{"formula": "vacant O site near the junction of Al2O3 with the (001) surface of Si", "case": "4.3 Å into the amorphous Al2O3 from interface 1, the upper (001) face of Si against Al2O3, at a site bonded to 3 Al, Fermi level at the VBM of Si, against O2 molecules", "xc": "HISS", "remark": "one site in one model; includes a wider rearrangement of the stack; not converged with the cell's size; a lower structure may be missing; not checked against measurements", "E_form(q = +2) [eV]": 3.34}
{"formula": "AlMe2Cl adsorbed on Si0.5Ge0.5(100), with OH on each dimer's Si and H on its Ge, on alternate sides of the row", "case": "coverage 0.82 per nm², intact", "xc": "HSE06-D3//r²SCAN+rVV10", "remark": "not checked against measurements; one random arrangement of the alloy", "adsorption energy relative to half a free dimethylaluminium chloride molecule, [AlMe2Cl]2 [eV]": -0.95}
{"formula": "α-quartz SiO2", "sg": "P3221", "case": "N on O's site next to interstitial Cu, charge +1, spin 1/2, about C1 symmetry, nucleus: O with 2 Si at 1.61 to 1.63 Å, 2.82 Å from the atom with the most spin", "xc": "HSE06 hybrid DFT", "¹⁷O isotropic hyperfine coupling constant [MHz]": -1.97, "anisotropic ¹⁷O hyperfine coupling constant b (A∥ = a + 2b) [MHz]": -1.42, "¹⁷O NQCC [MHz]": -5.44, "η": 0.14, "spin-up minus spin-down electron count in the atom's Voronoi cell [electrons]": 0.006, "local p-channel spin population (PAW-sphere projection) [electrons]": 0.005}
{"formula": "isolated system of one neutral oxygen atom and one neutral phosphorus atom", "case": "head-on approach along the lowest potential curve found, at the stated c.m. energy", "xc": "scalar-relativistic CCSD(T)", "remark": "not checked against measurements", "distance of closest approach at 1 eV [angstrom]": 1.145, "distance of closest approach at 3 eV [angstrom]": 1.115, "distance of closest approach at 10 eV [angstrom]": 1.039, "distance of closest approach at 30 eV [angstrom]": 0.919, "distance of closest approach at 100 eV [angstrom]": 0.738, "distance of closest approach at 300 eV [angstrom]": 0.513}
{"formula": "orthorhombic YF3", "sg": "Pnma", "case": "Ge on Y's site", "xc": "DD-RSH-CAM", "remark": "the host's gap may be too wide; this method missed its lab check", "(−/+) thermodynamic transition level above the valence band edge [eV]": 7.23, "(−/+) thermodynamic transition level below the conduction band edge [eV]": 6.34, "(2−/−) thermodynamic transition level above the valence band edge [eV]": 10.79, "(2−/−) thermodynamic transition level below the conduction band edge [eV]": 2.78}
{"formula": "thermal ALD of CoSi on Co/Si-terminated CoSi(100) from CoH(PF3)4, then Si2Cl6, then H2", "case": "doses: 10 Pa for 2 s then 100 Pa for 10 s then 100 Pa for 10 s, with 5 s purges", "xc": "a mean-field microkinetic model on optB88-vdW//rev-vdW-DF2 (worse than guessing on published processes)", "remark": "this model missed its lab check; growth from the precursor alone may be false; no growth of CoSi; that may be false, as this functional puts deposition too far uphill", "net Co GPC at 200 °C [atoms/nm²]": 0.012, "net Si GPC at 200 °C [atoms/nm²]": 0.015}
{"formula": "a-Si3N4 slab terminated by NH2 (4.3 nm⁻²) and NH (4.3 nm⁻²)", "case": "reaction N-[C3H7Cl2Si]* + Ru(EtCp)2 → N-Ru(EtCp)* + [C3H7Cl2Si]EtCp (Ru(EtCp)2 = bis(ethylcyclopentadienyl)ruthenium) at a full inhibitor layer of trichloro(propyl)silane (bound by Si(nPr)Cl3 + H* → SiC3H7Cl2* + HCl; 2.6 per nm²), less one molecule per cell,, 1.16 nm² supercell", "xc": "HSE06-D3(BJ)//r²SCAN+rVV10", "remark": "not checked against measurements; a spectator ligand has slipped on or left its metal; from a constrained structure, not a true saddle; its edge-sharing tetrahedra may be unusually reactive; one patch of a glass that a learned potential made; the slab has a lower form", "energy of the transition state with respect to the separated reactants [eV]": 3.20, "energy barrier with respect to the adsorbed state [eV]": 4.00}
{"formula": "a-Ta2O5 (4.7 OH/nm²)", "case": "tetrakis(dimethylamido)hafnium adsorbed on a full inhibitor layer of bis(dimethylamino)dimethylsilane (bound by SiMe2(NMe2)2 + H* → SiC4H12N* + C2H7N; 3.1 per nm²), less one molecule per cell,, 1.27 nm² supercell", "xc": "transition-state theory on rev-vdW-DF2//r²SCAN+rVV10", "remark": "not checked against measurements; one patch of a glass that a learned potential made; the slab has a lower form; with estimated vibrations", "log10 of the molecular desorption rate constant in s⁻¹ at 150 °C": 12.8}
{"formula": "CCCHCCHCC* dissociation into CCHCCHCC* and C* on Ru(10-15)", "xc": "rev-vdW-DF2", "remark": "the barrier may be too low, as DFT didn't follow the whole path", "length of the breaking C-C bond at the TS [angstrom]": 2.18, "magnitude of the imaginary vibrational wavenumber at the saddle point, slab kept rigid [1/cm]": 298, "Q_ads^TS (Bader, net) [e]": -1.89, "zero-point energy correction to the forward activation energy [eV]": -0.03}
{"formula": "TS2 for cleavage of the Si–N bond of Si(NH2)3–NHSi(NH2)3 (silicon nitride cluster model) by aqueous H3PO4", "case": "3 further explicit waters, etchant at 1 mol/L, associative path; at this point: H transfer", "xc": "B3LYP-D4/C-PCM", "r(Si–N_leaving) [angstrom]": 1.843, "magnitude of the imaginary wavenumber [1/cm]": 1003}
{"formula": "an isolated pair of neutral Mg and Sc atoms", "case": "lowest electronic state found, head-on collision, by centre-of-mass energy", "xc": "scalar-relativistic Hartree-Fock", "remark": "not checked against measurements", "distance of closest approach at 1 eV [angstrom]": 2.663, "distance of closest approach at 3 eV [angstrom]": 2.082, "distance of closest approach at 10 eV [angstrom]": 1.584, "distance of closest approach at 30 eV [angstrom]": 1.242, "distance of closest approach at 100 eV [angstrom]": 0.916, "distance of closest approach at 300 eV [angstrom]": 0.631}
{"formula": "gaseous Al(C7H18N2)H3 (C7H18N2 has SMILES CN(C)CCCN(C)C)", "case": "from the crystal with space group Pbca, 8 formula units per primitive cell", "xc": "rev-vdW-DF2", "permanent electric dipole moment (μ) [D]": 5.02}
{"formula": "β-Ga2O3", "sg": "C2/m", "case": "Na on Ga's site, charge -1, spin 1/2, on the Ga site with 6 O at a mean 2.00 Å, about C1 symmetry, nucleus: O with 3 Ga at 1.84 to 1.97 Å, 2.8 Å from the atom with the most spin", "xc": "r²SCAN on HSE06 geometries", "remark": "in a test radical the isotropic part was over 25% off the all-electron value", "¹⁷O isotropic hyperfine coupling constant [MHz]": -18.6, "anisotropic ¹⁷O hyperfine coupling constant b (A∥ = a + 2b) [MHz]": -14.2}
{"formula": "Si–O bond-breaking reaction of the H2F3⁻ anion with the silylated oxide or low-κ film model cluster Si(CH3)3-OSi(OH)3 in water", "case": "adduct-free direct pathway, 1 M etchant, 3 added explicit waters", "xc": "ωB97M-V/SMD//B3LYP-D4", "remark": "this method missed its lab check", "electronic energy of the reactant complex relative to the isolated reactants [kJ mol⁻¹]": -59.4, "electronic energy of the transition state relative to the separated reactants (Si-F forms, Si-O breaks and 2 H transfers) [kJ/mol]": 7.5, "electronic energy of the post-reaction complex with respect to the separated reactants [kJ mol⁻¹]": -63.8}
{"formula": "the reaction CCHCHCCHCHCHCO* → CHCHCHCCHCHC* + CO* on Rh(211)", "xc": "harmonic transition-state theory on rev-vdW-DF2", "remark": "this method missed its lab check on barriers", "log10 kf(200 °C) in s⁻¹": 10.2, "log10 kf(300 °C) in s⁻¹": 10.8, "log10 kf(400 °C) in s⁻¹": 11.3, "log₁₀(k_−1/s⁻¹), reverse step, per site with θ = 1 for each reacting adsorbate, T = 300 °C": -0.6}
{"formula": "dissociation of adsorbed CH3CH into adsorbed CH2CH and H on Cu(111)", "xc": "r²SCAN+rVV10//rev-vdW-DF2", "remark": "the same calculation in rev-vdW-DF2 missed its lab check", "forward activation barrier from the adsorbed reactant [eV]": 0.74}
{"formula": "self-trapped holes (a peroxide at charge +2) in amorphous In-Ga-Zn oxide (In:Ga:Zn = 2:1:2)", "case": "on atoms within a few Å of an O site at the top of the valence band, originally bonded to Zn at 1.98 Å, In at 2.13 Å, In at 2.14 Å", "xc": "HSE06 (relaxed in HSE06)", "remark": "a learned potential made the glass; not checked against measurements, and a related check on crystals missed; one site in one model; includes a lasting rearrangement of the glass", "correlation energy U [eV]": -0.81}
{"formula": "rock salt ZnO with Cd on 16.7% of the cation sites", "case": "stress-free, one quasi-random Zn40Cd8O48 cell", "xc": "r²SCAN+rVV10", "remark": "not checked against measurements", "unit-cell edge length a [angstrom]": 4.336}
{"formula": "surface reaction AlH2F_ads → AlH2_ads + F_ads on RhAl(110), Al/Rh termination", "xc": "optB88-vdW//rev-vdW-DF2", "remark": "the same calculation in rev-vdW-DF2 missed its lab check; the saddle has no imaginary mode on a rigid slab", "forward activation barrier from the adsorbed reactant [eV]": 1.27, "saddle-point energy with respect to the gaseous reactant [eV]": -1.59}
{"formula": "non-crystalline InGaZnO4", "case": "O atom (neighbours Ga at 1.93 Å (which has 5 O), In at 2.05 Å (5 O), In at 2.10 Å (6 O), Zn at 2.34 Å (5 O)), sample 1, generated by quenching, no defect introduced, smeared by 1 eV, energy axis anchored to the peak position measured for ZnO", "xc": "LAK with a full core hole on r²SCAN geometries", "remark": "not checked against measurements; a learned potential made the glass", "cross section at the 1st of 2 maxima in the O K-edge NEXAFS spectrum [Mb]": 0.96, "cross section at the 2nd of 2 maxima in the O K-edge NEXAFS [Mb]": 0.78}
{"formula": "bare TiN(100) slab", "case": "reaction [C2H5S]* + Ru(tmm)(CO)3 → [C2H5S]Ru(tmm)(CO)2* + CO (Ru(tmm)(CO)3 = tricarbonyl(trimethylenemethane)ruthenium) at a full inhibitor layer of ethanethiol (bound by EtSH → C2H5S* + ½ H2; 5.0 per nm²), less one molecule per cell,, surface cell area 1.78 nm², p = 10 Pa", "xc": "transition-state theory on rev-vdW-DF2//r²SCAN+rVV10", "remark": "not checked against measurements; an unconfirmed saddle; the separated products may be too high; with estimated vibrations", "common logarithm of the net per-site reaction rate in s⁻¹ at 150 °C, competition from other reactions ignored": -11.2, "common logarithm of the net per-site reaction rate in s⁻¹ at 250 °C, competition from other reactions ignored": -9.5, "common logarithm of the net per-site reaction rate in s⁻¹ at 350 °C, competition from other reactions ignored": -8.3}
{"formula": "a-In-Zn-O (cation ratio In:Zn = 1:1)", "case": "O atom (bonded to 4 In; 3.93 Å from the defect) at an O vacancy holding one H (charge -1; as H on metal; the missing O was bonded to 3 In and 1 Zn; nearest metals In at 1.7 Å, In at 2.3 Å, In at 2.5 Å, In at 2.5 Å and Zn at 3.5 Å)", "xc": "LAK on r²SCAN geometries", "remark": "such values missed their lab check; a learned potential made the glass; it may ionize in a larger cell; metals trap two of the electrons, and in HSE06 such forms are almost never as stable as charge +1", "C_Q (e²qQ/h) of ¹⁷O [MHz]": -1.28}
{"formula": "monoclinic hafnia", "sg": "P21/c, #14", "case": "oxygen self-interstitial, net spin moment: 1 μB for charge -1, 0 μB for charge -2", "xc": "r2SCAN meta-GGA", "remark": "one charge is never the lowest (negative U); such values missed their lab check", "effective vibrational quantum ħΩ at charge -1 along the generalized coordinate Q between charge states -1 and -2 [meV]": 24, "ΔE_rel at q = -2, initial geometry q = -1 [eV]": 1.74, "mean number of phonons emitted (Huang–Rhys factor) on relaxing in charge state -2 from the charge -1 geometry": 58, "effective vibrational quantum ħΩ at charge -2 along the generalized coordinate Q between charge states -1 and -2 [meV]": 27, "full width at half maximum of the emission band at 0 K for electron capture at charge -1 [eV]": 0.60}
{"formula": "bare RuAl(110)", "case": "Cl atom (bonded to Al) of intact adsorbed AlCl3, coverage 1.00 per nm²", "xc": "r²SCAN ΔSCF on r²SCAN+rVV10 geometries", "remark": "its lab check passed, but had no case like this; at best metastable, as a reacted form is lower", "binding energy Eb of the chlorine 2p3/2 level with respect to the Fermi energy after calibration to one experimental line [eV]": 198.53}